Computed values

Within PET-MAD-S 1.6 (machine-learned potential), InGa2AlN2As2 (space group Pm) is found to have an elastic Debye temperature of 360.7 K.
Within PBEsol, TaNbCN (space group Pmn2_1) is found to have an elastic Debye temperature of 580.7 K.
Within PET-OMAD-S (machine-learned potential), Ag8B3C (space group Pm-3m) is found to have an elastic Debye temperature of 309.6 K.
Within PBEsol, BePbPAs (space group I212121) is found to have an elastic Debye temperature of 295.0 K.
B5P2AsSb2 (space group R3m) was studied in PBEsol, where its elastic Debye temperature equals 638.3 K.
HfTiSn2C4 (space group P3m1) was studied in PBEsol, where its elastic Debye temperature equals 384.4 K.
Al3PBiSb (space group P3m1) was studied in HSE06, where its elastic Debye temperature equals 301.9 K.
Within PBEsol, HfMoSn2S8 (space group C2/m) is found to have an elastic Debye temperature of 259.7 K.
PbGe3O8 (space group R-3) was studied in PBEsol, where its elastic Debye temperature equals 568.2 K.
Within PBEsol, HfNi2Cu (space group I4/mmm) is found to have an elastic Debye temperature of 365.0 K.
Within LDA, In3AlAs3Sb (space group Pm) is found to have an elastic Debye temperature of 251.2 K.
Within HSE06, Y4Bi3Sb (space group Cmmm) is found to have an elastic Debye temperature of 232.6 K.
W2S3O3 (space group C2/m) was studied in PET-MAD-S 1.6 (machine-learned potential), where its elastic Debye temperature equals 322.5 K.
VRh2Ir (space group Ama2) was studied in PBEsol, where its elastic Debye temperature equals 486.7 K.
Within PBEsol, CsAlC2S6 (space group R-3) is found to have an elastic Debye temperature of 258.7 K.
BaTaP2 (space group R-3m) was studied in HSE06, where its elastic Debye temperature equals 326.5 K.
Mg4ZnO5 (space group I4/m) was studied in PBEsol, where its elastic Debye temperature equals 797.6 K.
GeSi5C5Sn (space group P3m1) was studied in PBEsol, where its elastic Debye temperature equals 597.1 K.
Within PBEsol, Cd3S2Se (space group Immm) is found to have an elastic Debye temperature of 285.7 K.
Within PBEsol, Sc3Al2N5 (space group Immm) is found to have an elastic Debye temperature of 938.7 K and a hole mass (harmonic mean over directions) of 0.411 m_e.
NbZrW (space group Imma) was studied in HSE06, where its elastic Debye temperature equals 296.2 K.
Zn4SeTe3 (space group I-42m) was studied in PBEsol, where its elastic Debye temperature equals 234.8 K.
Cr5NiPt2N2 (space group I4/mmm) was studied in PET-OMat-S (machine-learned potential), where its elastic Debye temperature equals 457.9 K.
Within PBEsol, HfIrAu2 (space group P4/mmm) is found to have an elastic Debye temperature of 241.8 K.
Within PET-OMat-S (machine-learned potential), Al3NiPt4 (space group I4/mmm) is found to have an elastic Debye temperature of 342.2 K.
Within rVV10, AuSbO4 (space group C2/c) is found to have an elastic Debye temperature of 227.7 K.
Ag4Au2TaNbS8 (space group P-4m2) was studied in PET-MAD-S 1.6 (machine-learned potential), where its elastic Debye temperature equals 173.9 K.
Within PBEsol, PtPd2Ga (space group P4/mmm) is found to have an elastic Debye temperature of 298.4 K.
Within HSE06, BaLaMg2 (space group P4/mmm) is found to have an elastic Debye temperature of 198.8 K.
NiPt3Au4 (space group R-3m) was studied in EAM (force field), where its elastic Debye temperature equals 202.5 K.
Within PBEsol, Ca2AlNO2 (space group Cmc2_1) is found to have an elastic Debye temperature of 447.6 K.
Nb2VZn (space group P4/mmm) was studied in PBEsol, where its elastic Debye temperature equals 308.8 K.